| formula | system | method | E_kin,⊥(CuO) at t = 128.42 fs [eV] | E_kin,⊥(CuO) at t = 180.31 fs [eV] |
|---|---|---|---|---|
| O/Cu(111) at a coverage of 4.6 atoms/nm² | recoil ejection of CuO from the surface, CuO incl. shared ligands, outward surface-normal recoil of 7.869 eV (one trajectory), 9 Cu-Cu and 2 O-Cu surface bonds, Cu 1.10 Å below the top atom, 0.66 nm² cell, 0 K | r²SCAN molecular dynamics | 0.77 | 0.22 |